With DFT (r2SCAN), we obtain for RuAl (Pm-3m) (constant hydrostatic P = 4 GPa, tension ∥ [111], other σ_ij relaxed, σ and ε referenced to the state under P alone) (remark: run without spin, though a magnetic state lies lower at the highest stress) a true tensile stress at 1% strain of 3.39 GPa, a true tensile stress at 2.5% strain of 7.90 GPa, a true tensile stress at 5% strain of 14.1 GPa, a true tensile stress at 7.5% strain of 18.9 GPa, a true tensile stress at 10% strain of 22.4 GPa and a true tensile stress at 12.5% strain of 24.8 GPa.
With RPBE, we obtain for NiSi (Pnma) (MnP-type, b < a < c, uniaxial tension along [100], all other stress components relaxed) (remark: not well converged with the k-mesh, so an early peak may not be real) a true tensile stress at 1% strain of 1.38 GPa, a true tensile stress at 1.75% strain of 2.24 GPa, a true tensile stress at 2.1% strain of 2.67 GPa, a true tensile stress at 2.5% strain of 3.10 GPa, a true tensile stress at 2.8% strain of 3.22 GPa and a true tensile stress at 3.1% strain of 3.10 GPa.
With RPBE, we obtain for Rh (Fm-3m) (uniaxial strain ⊥ (100), zero transverse strain) (remark: past the first instability in r2SCAN) a true tensile stress at 30% strain of 35.4 GPa and a true tensile stress at 33% strain of 34.7 GPa.
Calculations on ordered B-for-Si substitution (1 per 32 Si sites) in Si (Fd-3m) (neutral Si31B supercell, space group I-43m, uniaxial tension along [111], all other stress components relaxed) with RPBE (remark: past the peak, where the crystal may have given way) yield a true tensile stress at 17.2% strain of 16.7 GPa.
With DFT (r2SCAN), we obtain for ordered Si-for-Ge substitution (1 per 2 Ge sites) in Ge (Fd-3m) (neutral GeSi supercell, space group F-43m, uniaxial tension along [111], all other stress components relaxed) a true tensile stress at 1% strain of 1.72 GPa, a true tensile stress at 2.5% strain of 4.25 GPa, a true tensile stress at 5% strain of 8.16 GPa, a true tensile stress at 7.5% strain of 11.5 GPa, a true tensile stress at 10% strain of 14.2 GPa and a true tensile stress at 12.5% strain of 16.3 GPa.
Calculations on TaN (P-6m2) (WC structure, under uniaxial tensile stress along [0001]) with DFT (r2SCAN) yield a true tensile stress at 15% strain of 87.6 GPa.
With RPBE, we obtain for GaAs (F-43m) (under a constant hydrostatic tension of 2 GPa, in tension along [100], other stresses relaxed, stress and strain counted from the hydrostatic state) a true tensile stress at 1% strain of 0.68 GPa, a true tensile stress at 2.5% strain of 1.72 GPa, a true tensile stress at 5% strain of 3.48 GPa, a true tensile stress at 7.5% strain of 5.21 GPa, a true tensile stress at 10% strain of 6.86 GPa and a true tensile stress at 12.5% strain of 8.38 GPa.
Calculations on Cu (Fm-3m) (constant hydrostatic P = 4 GPa, tension ∥ [100], other σ_ij relaxed, σ and ε referenced to the state under P alone) with DFT (PBEsol) (remark: past the first instability in r2SCAN) yield a true tensile stress at 40% strain of 33.4 GPa, a true tensile stress at 42.5% strain of 33.2 GPa, a true tensile stress at 45% strain of 32.8 GPa and a true tensile stress at 47.5% strain of 32.2 GPa.
With RPBE, we obtain for GaN (P63mc) (WZ structure, constant hydrostatic P = 8 GPa, tension ∥ [2-1-10], other σ_ij relaxed, σ and ε referenced to the hydrostatic state at P) a true tensile stress at 15% strain of 29.8 GPa, a true tensile stress at 17.5% strain of 32.2 GPa, a true tensile stress at 20% strain of 33.9 GPa, a true tensile stress at 22.5% strain of 34.6 GPa and a true tensile stress at 25% strain of 34.4 GPa.
With RPBE, we obtain for TiN (Fm-3m) (under [110] uniaxial tensile stress) a true tensile stress at 1% strain of 4.17 GPa, a true tensile stress at 2.5% strain of 9.94 GPa, a true tensile stress at 5% strain of 18.4 GPa, a true tensile stress at 7.5% strain of 25.7 GPa, a true tensile stress at 10% strain of 31.7 GPa and a true tensile stress at 12.5% strain of 36.5 GPa.
With DFT (r2SCAN), we obtain for Ru (P63/mmc) (under a constant hydrostatic tension of 2 GPa, in tension along [0001], other stresses relaxed, stress and strain counted from the hydrostatic state) (remark: past the first instability in r2SCAN) a true tensile stress at 22.5% strain of 49.7 GPa.
With RPBE, we obtain for CdTe (F-43m) (under [111] uniaxial tensile stress) a true tensile stress at 1% strain of 0.44 GPa, a true tensile stress at 2.5% strain of 1.10 GPa, a true tensile stress at 5% strain of 2.16 GPa, a true tensile stress at 7.5% strain of 3.10 GPa, a true tensile stress at 10% strain of 3.82 GPa and a true tensile stress at 12.5% strain of 4.14 GPa.
With DFT (r2SCAN), we obtain for an ordered alloy with Mn on 1 of 8 Al sites in AlN (P63mc) (wurtzite structure, neutral Al7MnN8 cell of symmetry P3m1, in tension along [0001], other stresses relaxed) a true tensile stress at 15% strain of 38.5 GPa, a true tensile stress at 16.2% strain of 39.3 GPa, a true tensile stress at 16.7% strain of 39.2 GPa and a true tensile stress at 17.5% strain of 38.6 GPa.
With DFT (r2SCAN), we obtain for InSb (F-43m) (under [100] uniaxial tensile stress) a true tensile stress at 15% strain of 6.88 GPa, a true tensile stress at 17.5% strain of 7.90 GPa, a true tensile stress at 20% strain of 8.80 GPa, a true tensile stress at 22.5% strain of 9.50 GPa, a true tensile stress at 25% strain of 10.0 GPa and a true tensile stress at 27.5% strain of 10.4 GPa.
With DFT (r2SCAN), we obtain for PtAl2 (Fm-3m) (fluorite-type structure, in tension along [110], other stresses relaxed) (remark: past the first instability in r2SCAN) a true tensile stress at 20% strain of 25.2 GPa, a true tensile stress at 21.2% strain of 25.3 GPa and a true tensile stress at 21.9% strain of 25.3 GPa.
Calculations on MoSi2 (I4/mmm) (C11b phase, strained along the (110) normal, no lateral cell relaxation) with RPBE yield a true tensile stress at 1.2% strain of 4.89 GPa, a true tensile stress at 3% strain of 11.4 GPa, a true tensile stress at 6% strain of 20.2 GPa and a true tensile stress at 9% strain of 26.7 GPa.
Calculations on W (Im-3m) (constant hydrostatic P = 8 GPa, tension ∥ [111], other σ_ij relaxed, σ and ε referenced to the state under P alone) with RPBE yield a true tensile stress at 15% strain of 34.1 GPa, a true tensile stress at 17.5% strain of 37.4 GPa, a true tensile stress at 20% strain of 40.0 GPa, a true tensile stress at 22.5% strain of 41.8 GPa, a true tensile stress at 25% strain of 42.5 GPa and a true tensile stress at 27.5% strain of 41.2 GPa.
With DFT (r2SCAN), we obtain for MgO (Fm-3m) (under [110] uniaxial tensile stress) a true tensile stress at 1% strain of 3.26 GPa, a true tensile stress at 2.5% strain of 7.76 GPa, a true tensile stress at 5% strain of 14.3 GPa, a true tensile stress at 7.5% strain of 19.7 GPa, a true tensile stress at 10% strain of 24.1 GPa and a true tensile stress at 12.5% strain of 27.6 GPa.
With RPBE, we obtain for HfO2 (P21/c) (baddeleyite lattice, a < b < c, β = 100°, 1D strain perpendicular to the (010) planes, laterally clamped) a true tensile stress at 1.2% strain of 4.15 GPa, a true tensile stress at 3% strain of 9.60 GPa, a true tensile stress at 4.5% strain of 13.2 GPa, a true tensile stress at 6% strain of 15.0 GPa, a true tensile stress at 6.6% strain of 15.0 GPa and a true tensile stress at 7.5% strain of 14.7 GPa.
With DFT (r2SCAN), we obtain for SiO2 (P3121) (α-quartz structure, uniaxial tension along [2-1-10], all other stress components relaxed) a true tensile stress at 1% strain of 0.77 GPa, a true tensile stress at 2.5% strain of 1.96 GPa, a true tensile stress at 5% strain of 4.22 GPa, a true tensile stress at 7.5% strain of 7.12 GPa, a true tensile stress at 10% strain of 10.6 GPa and a true tensile stress at 12.5% strain of 14.3 GPa.
With DFT (r2SCAN), we obtain for NbN (Fm-3m) (in tension along [110], other stresses relaxed) (remark: in r2SCAN the structure is unstable, or nearly so, even before it's strained) a true tensile stress at 7.2% strain of 12.1 GPa and a true tensile stress at 7.5% strain of 11.5 GPa.
With RPBE, we obtain for TiSi2 (Fddd) (C54 structure, axes b < a < c, in tension along [100], other stresses relaxed) a true tensile stress at 12.5% strain of 19.2 GPa, a true tensile stress at 12.8% strain of 18.9 GPa, a true tensile stress at 13.1% strain of 17.4 GPa, a true tensile stress at 13.8% strain of 15.9 GPa and a true tensile stress at 15% strain of 13.2 GPa.
Calculations on TiAl (P4/mmm) (L10 structure, in tension along [001], other stresses relaxed) with RPBE yield a true tensile stress at 1% strain of 1.16 GPa, a true tensile stress at 2.5% strain of 2.90 GPa, a true tensile stress at 5% strain of 5.73 GPa, a true tensile stress at 7.5% strain of 8.40 GPa, a true tensile stress at 10% strain of 10.8 GPa and a true tensile stress at 12.5% strain of 13.4 GPa.
With DFT (r2SCAN), we obtain for RuSi (Pm-3m) (under [111] uniaxial tensile stress) (remark: past the first instability in r2SCAN) a true tensile stress at 10% strain of 16.9 GPa, a true tensile stress at 12.5% strain of 19.0 GPa, a true tensile stress at 15% strain of 20.3 GPa, a true tensile stress at 17.5% strain of 20.9 GPa, a true tensile stress at 20% strain of 21.3 GPa and a true tensile stress at 22.5% strain of 21.4 GPa.